Calculations on H_i in a-In-Hf-Zn-O (In:Hf:Zn = 3:1:2) (structure 4, 145 atoms per cell) with DD-PBE0 (remark: a learned potential made the glass; the activation energy is too high, to judge by measurements on In-Ga-Zn oxides) yield a long-range migration barrier from the deepest site (charge +1) of 1.27 eV. With DFT (LDA), we obtain for zb-Zn<sub>0.67</sub>Mg<sub>0.33</sub>O:Sr with Sr on 4.17% of cation sites (fully relaxed, single Zn<sub>30</sub>Mg<sub>16</sub>Sr<sub>2</sub>O<sub>48</sub> SQS) (remark: not checked against measurements) an energy relative to the wurtzite phase of 24.7 meV per formula unit. Calculations on the first transition state for Si–O bond cleavage in Si(OH)F<sub>2</sub>-OSiH<sub>3</sub> (SiO<sub>2</sub> cluster model) by HF in water (2 further explicit waters, etchant at 1 mol/L, associative path; at this point: Si-F forms and H transfer) with ωB97M-V/SMD//B3LYP-D4 yield a Si-O Wiberg bond order (bond to the leaving group) of 0.75, an intrinsic atomic orbital charge on the central Si of 2.02 e, an intrinsic atomic orbital charge on the leaving O of -1.02 e and a Si-F Wiberg bond order (forming bond) of 0.19. Calculations on C diffusion along the (11-23)[1-100] symmetric tilt grain boundary in hcp Ru with RPBE (remark: the same calculation in r2SCAN missed its lab check) yield an energy of the substitutional C above the most stable state of C there of 1.40 eV and an energy of the interstitial C above the most stable state of C there of 0.00 eV.